Simulation summary

## Mg2AuAg (Fm-3m, no. 225)
PET-OMAD-S (machine-learned potential) results
enthalpy of formation: -0.44 eV atom⁻¹

## Zn7SSe6 (Imm2, no. 44)
DFT (PBEsol) results
enthalpy of formation: -0.68 eV atom⁻¹

## CdSiNCl (P3m1, no. 156)
DFT-LDA results
enthalpy of formation: -0.23 eV atom⁻¹

## K2TaNbO6 (Pmm2, no. 25)
SCAN results
remark: doubtful: it includes the strain energy of another functional's geometry
enthalpy of formation: -2.90 eV atom⁻¹

## Mo4SeTe7 (P3m1, no. 156)
rev-vdW-DF2 results
enthalpy of formation: -0.30 eV atom⁻¹

## Mg2Zn3S4Se (R3m, no. 160)
DFT-LDA results
remark: doubtful: it includes the strain energy of another functional's geometry
enthalpy of formation: -1.07 eV atom⁻¹

## ScLa2InO6 (R3)
DFT (PBE) results
remark: doubtful: it includes the strain energy of another functional's geometry
enthalpy of formation: -2.93 eV atom⁻¹

## Co2AuNiAs2 (P-62m, no. 189)
PET-OMat-S (machine-learned potential) results
enthalpy of formation: 0.15 eV atom⁻¹